{"compound": "bismuth indium telluride (BiIn2Te3)", "space_group": "Immm", "system": "(0 0 1) surface", "method": "RPBE", "remark": "relaxed again to a volume 10% larger than its try's", "ΔE_H (RPBE) [eV]": 0.54, "ΔE_ads(OH) at the RPBE level [eV]": 0.23, "RPBE adsorption energy of H relative to that of OH [eV]": 0.31}
{"compound": "Fe-Ni compound Fe5Ni2", "space_group": "I4/mmm", "system": "(1 1 0) surface", "method": "r2SCAN meta-GGA", "electron work function [eV]": 4.84}
{"compound": "Ba-Ag-Zn compound Ba2AgZn3", "space_group": "Fmmm", "method": "r2SCAN meta-GGA", "enthalpy of formation [eV per atom]": -0.23}
{"compound": "Er-Ni-Au compound Er2Ni2Au", "space_group": "Cmmm", "system": "spin polarization neglected", "method": "r2SCAN meta-GGA", "volume [Å³/atom]": 18.3}
{"compound": "Mn-Fe-Ga compound Mn4FeGa", "space_group": "C2/m", "system": "spin polarization neglected", "method": "r2SCAN meta-GGA", "density ρ [g/cm3]": 8.80, "energy of cohesion [eV per atom]": 2.90, "DOS at E_F [per eV per atom]": 1.698}
{"compound": "In4GeS4", "space_group": "Pa-3", "system": "Mg on In's site", "method": "r2SCAN, against HSE06's band edges", "donor ionization energy ΔE_D from the conduction band edge [eV]": 1.12, "acceptor energy level E_A measured from the top of the valence band [eV]": 0.89, "depth ΔE of the deepest defect level from the closer of E_c and E_v [eV]": 0.89, "defect PL peak position [eV]": 0.64, "classical capture barrier [eV]": 0.17}
{"compound": "cesium silver bismuth fluoride (Cs2AgBiF6)", "space_group": "Fm-3m", "method": "r2SCAN meta-GGA", "energy separation between the CBM and the opposite-spin conduction band edge [eV]": 0.00, "interband spacing to the next-higher band at the electron band edge [eV]": 1.55, "minimum energy spacing between the highest and second-highest valence bands near the band edge [eV]": 0.47, "hole effective mass in the lightest direction [m₀]": 0.95, "hole effective mass in the heaviest direction [m₀]": 0.95, "magnitude of the exchange splitting of the valence band edge [eV]": 0.00}
{"compound": "ZnCN2", "space_group": "I-42d", "method": "r2SCAN meta-GGA", "enthalpy of formation [eV per atom]": -0.15}
{"compound": "cristobalite-type BPO4", "space_group": "I-4", "method": "derived from HSE06, and from the study of self-trapping (r2SCAN, with the carrier's self-interaction removed), with any spin-orbit correction", "calculated bandgap with any SOC correction, minus the depth of the hole polaron level [eV]": 6.98}
{"compound": "titanium tantalum carbide (Ti4Ta2C5)", "space_group": "C2/m", "method": "r2SCAN meta-GGA", "enthalpy of formation [eV per atom]": -0.96}
{"compound": "Sr-Pd-Zn compound Sr2Pd5Zn4", "space_group": "Fmmm", "system": "(0 1 0) surface", "method": "r2SCAN meta-GGA", "remark": "on (010), with the saddle 0.73 eV below the gas", "H2S dissociation barrier starting from the gas-phase molecule at the r2SCAN level [eV]": 0.00}
{"compound": "Sr-Ca-Pt compound SrCa2Pt", "space_group": "Cmcm", "method": "r2SCAN+rVV10", "bulk elastic modulus [GPa]": 27}